DFT results

compound & case & method & remark & QTAIM charge of the Sn atom [e] & total ligand charge from Bader analysis [e] & outward displacement of the Sn atom [Å] & shortest bond distance from the Sn atom to the surface [Å] & number of surface atoms still bonded to the Sn atom \\
\hline
surface-fluorinated rutile-type SnO$_{2}$(110) with an areal F density of 9.3 nm⁻² & top Sn atom (originally bonded to 5 O and 1 F) carrying 3 OiPr (the surface has 3 F fewer), 1.29 nm² cell & r2SCAN+rVV10 & a state may be metastable; sensitive to the slab's thickness & 2.47 & -1.64 & 1.44 & 2.14 & 2 \\